First-principles data

* c-elemental silicon, zinc–carbon defect pair (Zn_Si–C_Si), charge -1, spin 1/2, about Cs symmetry, nucleus: Si with 4 Si at 2.36 to 2.37 Å, 3.88 Å from the atom with the most spin, mean of 2 alike: DD-PBE0 on HSE06 geometries spin density integrated over the atom's Voronoi cell 0.016 electrons